First-principles data

## gas-phase reaction Fe(CO)5 → Fe(CO)4 + CO
a collision-limit estimate on ωB97M(2)//PBE0-D3(BJ) results
remark: not checked against measurements; far from the other functionals; a ground state's spin is unsure
log10 of an upper bound on the high-pressure rate constant in s⁻¹ (200 °C): -8.4
log10 of an upper bound on the high-pressure rate constant in s⁻¹ (300 °C): -3.5
log10 of an upper bound on the high-pressure rate constant in s⁻¹ (400 °C): -0.1

## gas-phase reaction Si(NHtBu)(NMe2)3 → Si(NMe2)3 + NHtBu
a collision-limit estimate on CCSD(T)//PBE0-D3(BJ) results
remark: not checked against measurements
log10 of an upper bound on the high-pressure rate constant in s⁻¹ (200 °C): -26.9
log10 of an upper bound on the high-pressure rate constant in s⁻¹ (300 °C): -18.5
log10 of an upper bound on the high-pressure rate constant in s⁻¹ (400 °C): -12.5

## gas-phase reaction AlH3(NMe3) → AlH3 + NMe3
a collision-limit estimate on ωB97M(2)//PBE0-D3(BJ) results
remark: not checked against measurements
log10 of an upper bound on the high-pressure rate constant in s⁻¹ (200 °C): 2.7
log10 of an upper bound on the high-pressure rate constant in s⁻¹ (300 °C): 5.3
log10 of an upper bound on the high-pressure rate constant in s⁻¹ (400 °C): 7.0

## gas-phase reaction SiMe3(StBu) → SiMe3 + StBu
a collision-limit estimate on CCSD(T)//PBE0-D3(BJ) results
remark: not checked against measurements
log10 of an upper bound on the high-pressure rate constant in s⁻¹ (200 °C): -21.6
log10 of an upper bound on the high-pressure rate constant in s⁻¹ (300 °C): -14.4
log10 of an upper bound on the high-pressure rate constant in s⁻¹ (400 °C): -9.4

## gas-phase reaction Ti(OMe)4(NH3) → Ti(OMe)4 + NH3
a collision-limit estimate on ωB97M-V//PBE0-D3(BJ) results
remark: not checked against measurements
log10 of an upper bound on the high-pressure rate constant in s⁻¹ (200 °C): 12.3
log10 of an upper bound on the high-pressure rate constant in s⁻¹ (300 °C): 13.0

## gas-phase reaction GaH3(C2H4) → GaH3 + C2H4
a collision-limit estimate on ωB97M(2)//PBE0-D3(BJ) results
remark: not checked against measurements; a ligand is only loosely held; at the collision or kT/h limit
log10 of an upper bound on the high-pressure rate constant in s⁻¹ (400 °C): 13.1

## gas-phase reaction HfH4 → HfH3 + H
a collision-limit estimate on ωB97M(2)//PBE0-D3(BJ) results
remark: not checked against measurements
log10 of an upper bound on the high-pressure rate constant in s⁻¹ (200 °C): -19.3
log10 of an upper bound on the high-pressure rate constant in s⁻¹ (300 °C): -13.0
log10 of an upper bound on the high-pressure rate constant in s⁻¹ (400 °C): -8.5

## the gas-phase reaction W(CO)5(PMe3) → W(CO)5 + PMe3
a collision-limit estimate on CCSD(T)//PBE0-D3(BJ) results
remark: not checked against measurements
log10 of an upper bound on the high-pressure rate constant in s⁻¹ (200 °C): -6.2
log10 of an upper bound on the high-pressure rate constant in s⁻¹ (300 °C): -1.9
log10 of an upper bound on the high-pressure rate constant in s⁻¹ (400 °C): 1.1

## gas-phase reaction TaF4Cl → TaF3Cl + F
a collision-limit estimate on r2SCAN-D4//PBE0-D3(BJ) results
remark: not checked against measurements
log10 of an upper bound on the high-pressure rate constant in s⁻¹ (200 °C): -45.7
log10 of an upper bound on the high-pressure rate constant in s⁻¹ (300 °C): -34.6
log10 of an upper bound on the high-pressure rate constant in s⁻¹ (400 °C): -26.8

## the gas-phase reaction BCl2(NH2) → BCl2 + NH2
a collision-limit estimate on ωB97M(2)//PBE0-D3(BJ) results
remark: not checked against measurements
log10 of an upper bound on the high-pressure rate constant in s⁻¹ (200 °C): -44.2
log10 of an upper bound on the high-pressure rate constant in s⁻¹ (300 °C): -33.2
log10 of an upper bound on the high-pressure rate constant in s⁻¹ (400 °C): -25.5

## the gas-phase reaction As(OMe)3 → As(OMe)2 + OMe
a collision-limit estimate on r2SCAN-D4//PBE0-D3(BJ) results
remark: not checked against measurements
log10 of an upper bound on the high-pressure rate constant in s⁻¹ (200 °C): -14.4
log10 of an upper bound on the high-pressure rate constant in s⁻¹ (300 °C): -8.6
log10 of an upper bound on the high-pressure rate constant in s⁻¹ (400 °C): -4.5

## the gas-phase reaction TiBr(NMe2)3 → Ti(NMe2)3 + Br
a collision-limit estimate on ωB97M-V//PBE0-D3(BJ) results
remark: not checked against measurements; unsure, as CCSD(T) disagrees
log10 of an upper bound on the high-pressure rate constant in s⁻¹ (200 °C): -26.2
log10 of an upper bound on the high-pressure rate constant in s⁻¹ (300 °C): -18.7
log10 of an upper bound on the high-pressure rate constant in s⁻¹ (400 °C): -13.4